Q: What does transition-state theory on optB88-vdW//r2SCAN+rVV10 give for the reaction O-H* + MoCl5 → O-MoCl4* + HCl at a full inhibitor layer of benzotriazole (bound by benzotriazole + OH* → C6H4N3* + H2O; 2.1 per nm²) on a-SiO2 slab with 4.1 surface OH per nm² (surface cell area 1.45 nm², p = 10 Pa) (remark: not checked against measurements; one patch of a glass that a learned potential made; the slab has a lower form; with estimated vibrations)?
A: The lg(r_net / s⁻¹) per site, competing pathways excluded, T = 250 °C is 0.9, the lg(r_net / s⁻¹) per site, competing pathways excluded, T = 400 °C is 0.5 and the lg(r_net / s⁻¹) per site, competing pathways excluded, T = 550 °C is 0.3.

Task: estimate the detailed balance with unit sticking on r2SCAN+rVV10//rev-vdW-DF2 result for Zn(C2H5)F on W(110) (remark: the same calculation in rev-vdW-DF2 missed its lab check on binding energies; an adsorbate has partly split).
Answer: common logarithm of the desorption rate coefficient k_des in s⁻¹ at 200 °C -9.2, common logarithm of the desorption rate coefficient k_des in s⁻¹ at 300 °C -4.9 and common logarithm of the desorption rate coefficient k_des in s⁻¹ at 400 °C -1.9

Task: estimate the r2SCAN ΔSCF result for a nearest-neighbor Ge(Si)–Se(Si) pair in diamond cubic Si (charge 0, atom: Se with 3 Si at 2.49 to 2.53 Å and 1 Ge at 2.68 Å, part of the defect) (remark: such values missed their lab check, which had only other elements; one k-point can split like atoms by about 0.3 eV).
Answer: Se 3d BE shift due to initial-state effects, relative to the Se-on-Si defect at q = 0 -0.08 eV

Task: estimate the r2SCAN on r2SCAN+rVV10 geometries result for an isolated slab of 6 cation layers cleaved from bulk α-Al2O3 (corundum, R-3c) along the (11-20) plane (H2O adsorbed on both surfaces at 1 per 36 Å² each, indexed to lattice parameters 4.8, 4.8 and 13.0 Å) (remark: not checked against measurements; sensitive to the arrangement of H).
Answer: vacuum-level difference ΔE_vac between the two sides (absolute value) 0.00 eV

Q: What does r2SCAN+rVV10//rev-vdW-DF2 give for CHC(CH)O(ads) → CHC(C)O(ads) + H(ads) on the Ru(10-15) surface (remark: not checked against measurements)?
A: The energy change of the surface reaction, each species adsorbed on its own is -0.38 eV.

Q: What does r2SCAN+rVV10 give for wurtzite-type Al0.67Sc0.33N with calcium substituted on 4.17% and silicon on 4.17% of the cation sites (no applied stress, one quasirandom Al28Sc16Si2Ca2N48 supercell, single-domain homogeneous reversal by way of the h-BN-type structure) (remark: this method missed its lab check; real films switch at far lower fields)?
A: The forward intrinsic coercive field (maximum-slope estimate from the switching path) is 13.5 MV/cm and the intrinsic E_c from the steepest slope of the path (backward) is 13.1 MV/cm.

Task: estimate the ωB97M-V//r2SCAN+rVV10 result for the reaction O-H* + Hf(NMe2)4 → O-Hf(NMe2)3* + HNMe2 (Hf(NMe2)4 = tetrakis(dimethylamido)hafnium) at a full inhibitor layer of butylphosphonic acid (bound by BuPO3H2 + OH* → PC4H10O3* + H2O; 3.3 per nm²), less one molecule per cell, on amorphous HfO2 with 6.7 OH per nm² (1.19 nm² cell) (remark: not checked against measurements; one patch of a glass that a learned potential made; other bonds change too).
Answer: ΔE, separated reactants → adsorbed products -3.23 eV and reaction energy between isolated reactants and isolated products -2.87 eV

Task: estimate the a collision-limit estimate on PBE0-D3(BJ) result for the gas-phase reaction CH2F2 → CHF2 + H (remark: not checked against measurements).
Answer: common logarithm of an upper bound on the high-pressure-limit rate constant in s⁻¹ at 200 °C -27.6, common logarithm of an upper bound on the high-pressure-limit rate constant in s⁻¹ at 300 °C -19.7 and common logarithm of an upper bound on the high-pressure-limit rate constant in s⁻¹ at 400 °C -14.2

Q: What does CCSD(T)//ωB97X-D3(BJ) give for the gas-phase dissociative electron attachment e⁻ + AlCl3(NHMe2) → AlCl2(NHMe2)⁻ + Cl (remark: not checked against measurements)?
A: The thermochemical onset at 0 K is 4.09 eV.

Q: What does r²SCAN give for a Zn atom (neighbours O at 1.92, 1.95 and 2.34 Å; H at 1.64 Å; nearest metal Zn at 2.64 Å; 1.64 Å from the defect) at interstitial H (charge -1; as H on metal; nearest metals Zn at 1.6 Å, Zn at 1.8 Å, Zn at 3.3 Å, Ga at 3.4 Å and Ga at 3.7 Å) in amorphous InGaZnO4 with a low mass density of 5.24 g cm⁻³ (remark: not checked against measurements; a learned potential made the glass; usually not the lowest form at this charge; without the cell's charged background, about 0.2 eV higher per unit of positive charge; with the core hole its sign may differ)?
A: The Zn 1s binding energy shift without final-state effects, relative to the Zn average in the defect-free film is 0.57 eV and the initial-state ΔBE(Zn 1s) vs. the same atom without the defect is 0.38 eV.

Q: What does LDA give for wurtzite ZnO with Ca on 8.33% of the cation sites ((0001) film at +1% biaxial strain, one quasi-random Zn44Ca4O48 cell) (remark: not checked against measurements)?
A: The electromechanical coupling coefficient k_t² is 14.3 %.

Task: estimate the CCSD(T)//ωB97X-D3(BJ) result for I⁻ formation from gaseous SnBr3I by electron-induced ion-pair dissociation, leaving SnBr3⁺ (remark: not checked against measurements).
Answer: thermochemical onset at 0 K 7.63 eV